{"formula": "ordered Cd₀.₆Zn₀.₄Se₀.₄Te₀.₆", "sg": "R3m, rhombohedral", "xc": "DFT (r2SCAN)", "calculated Eg^dir [eV]": 0.597}
{"formula": "Sr₂AgSb", "sg": "R3̄m, rhombohedral", "xc": "B1WC", "calculated Eg^dir [eV]": 0.570}
{"formula": "Zn₃Se₂Te", "sg": "P3m1, trigonal", "xc": "r2SCAN+SOC", "calculated Eg^dir [eV]": 0.778}
{"formula": "alpha-NaCoO₂", "case": "+2% biaxial strain in the (0001) plane", "xc": "hybrid DFT (HSE06)", "calculated Eg^dir [eV]": 4.168}